## F-doped amorphous Ga-Zn-O (one F_O, Ga:Zn = 1:2), site-averaged
HSE06 results
remark: a learned potential made the glass; not checked against measurements; a lower hop is often missed; one hop doesn't show how mobile it is; the sites that gave a value needn't be typical
lowest F hopping barrier, q = +1: 1.74 eV

## interstitial N₂ molecule in amorphous In-Ga-Zn oxide (In:Ga:Zn = 3:1:2), mean across sites adjacent to voids
HISS results
remark: a learned potential made the glass; not checked against measurements; a lower hop is often missed; one hop doesn't show how mobile it is
lowest single-hop diffusion barrier for N₂ (q = 0): 1.64 eV

## interstitial O₂ molecule in amorphous In-Ga-Zn oxide (In:Ga:Zn = 4:1:1), mean across sites adjacent to voids
HISS results
remark: a learned potential made the glass; not checked against measurements; it may sooner change its charge at most sites; a lower hop is often missed; one hop doesn't show how mobile it is; the sites that gave a value needn't be typical
lowest single-hop diffusion barrier for O₂ (q = 0): 1.69 eV

## substitutional F at the O site in a-InGaZnO with In:Ga:Zn = 2:2:1, site-averaged
HISS results
remark: a learned potential made the glass; not checked against measurements; a lower hop is often missed; one hop doesn't show how mobile it is
lowest F hopping barrier, q = +1: 1.79 eV